Simulation summary

Within r2SCAN, LiBaFeTe3 (Cmcm) is found to have a mass density of 5.23 g/cc, an energy relative to competing phases of 54 meV/atom and a cohesive energy per atom of 3.52 eV/atom.